TlZr₄C₂ (space group P6₃/mmc, hexagonal) by DFT-r2SCAN -> incompressibility 126 GPa
HfN(101̄1) surface (space group P6₃/mmc, hexagonal) by DFT-r2SCAN -> WF 3.1 eV; vs measured: HfN (Fm-3m): work function = 3.7 eV
Sn₃Sc₂Br₁₂ (space group P2₁/m, monoclinic) by r2SCAN+rVV10 -> shear modulus G 6 GPa, elastic modulus 16 GPa
RbPt2IrSe6 (space group P-31m) by r2SCAN+rVV10 -> ΔH_f -0.6 eV/atom
In₃Nb₃Ta₁₂N₇ (space group P3̄1m, trigonal) by DFT-r2SCAN -> atomic volume 15 A^3/atom
Cu₃S₂ (space group Ia3̄, cubic) by DFT-r2SCAN -> shear modulus G 26 GPa, elastic modulus 71 GPa
Sn₃NiCu₂S₈ (space group R3̄m, rhombohedral) by r2SCAN+rVV10 -> magnetic moment per atom 0.0 μB/atom
Zr₄Si₄As₂SeS (space group Amm2, orthorhombic) by DFT-r2SCAN -> atomic volume 18 A^3/atom
Mo₃Ti₅ (space group Pmm2, orthorhombic) by DFT-r2SCAN -> magnetic moment per atom 0.0 μB/atom
ZrMg₄N₄(101̄) surface (space group P1̄, triclinic) by DFT-r2SCAN -> specific surface energy 1.3 J m-2
Nb₃AgS₆ (space group P6₃/mcm, hexagonal) by DFT-r2SCAN -> atomic volume 20 A^3/atom
InLaS₂ (space group R3̄m, rhombohedral) by HSE06 with spin-orbit coupling where it matters, averaged at 300 K, over all directions -> HSE06 mean hole effective mass m_h* 0.38 m_e
BeTi₃₅Hf₁₂ (space group Amm2, orthorhombic) by DFT-r2SCAN -> shear modulus G 46 GPa, elastic modulus 121 GPa
AlAuY₂ (space group Fm3̄m, cubic) by DFT-r2SCAN -> ΔH_f -0.6 eV/atom
Hg2CdTeS2 (space group Cc) by r2SCAN+rVV10 -> atomic volume 28 A^3/atom
W₃Al₂N₆(021) surface (space group Cmcm, orthorhombic) by DFT-r2SCAN (remark: perhaps lowered by a distortion) -> specific surface energy 2.2 J m-2
Zr₅Ba₂N₈(010) surface (space group Cm, monoclinic) by DFT-r2SCAN -> specific surface energy 1.8 J m-2
Nb₃B₄(001) surface (space group Immm, orthorhombic) by DFT-r2SCAN -> WF 3.9 eV; vs measured: Nb3B4 (Immm): work function = 3.89 eV (298 K)
WSi₂(112̄) surface (space group C2/m, monoclinic) by DFT-r2SCAN -> specific surface energy 2.2 J m-2
In₂PtPd(101) surface (space group Cmcm, orthorhombic) by DFT-r2SCAN -> WF 4.5 eV
Hf3Pb2C2 (space group P-3m1) by DFT-r2SCAN -> crystallographic density D_x 11.94 g/cm³, cohesive energy E_c 6.34 eV/atom, N(E_F) 0.624 per eV per atom
Ir₈Ag₃Sr₉O₃₆ (space group R3, rhombohedral) by DFT-r2SCAN -> largest atom-resolved magnetic moment 1.05 μ_B, μ_0M 0.04 T
In₃DyO₆ (space group I2₁2₁2₁, orthorhombic) by the study of doping limits (r2SCAN, against HSE06's band edges) -> p-type Fermi-level pinning energy above the valence-band maximum 1.00 eV, E_CBM − E_pin for n-type doping -1.10 eV
ZnCdMgF₆ (space group P4₂nm, tetragonal) by DFT-r2SCAN -> ΔH_f -2.9 eV/atom